Calculated properties

GGA-PBEsol predicts that the band of the C-C stretch of CH3 bonded to C (mixed with the rock of CH3 bonded to C; the 2nd highest in wavenumber of 3 such; one mode per cell) at the reacting site after the step O-H* + Mo(NtBu)2(NMe2)2 → O-Mo(NtBu)2(NMe2)* + HNMe2 on α-cristobalite SiO2(101) with 4.9 single silanols per nm² (1.6 nm² cell) (remark: such values missed their lab check in r2SCAN+rVV10; the product may have lower forms) has a harmonic wavenumber of 894 cm-1. r²SCAN on HSE06 geometries predicts that a strontium–copper defect pair (Sr_Hf–Cu_i) in monoclinic hafnium(IV) oxide in P2_1/c (charge 0, spin 1/2, about C1 symmetry, nucleus: O with 1 Cu at 1.93 Å and 3 Hf at 2.12 to 2.21 Å, 1.93 Å from the atom with the most spin) (remark: the sign means little, as η is near 1) has a quadrupole coupling eQVzz/h of ¹⁷O of -3.34 MHz.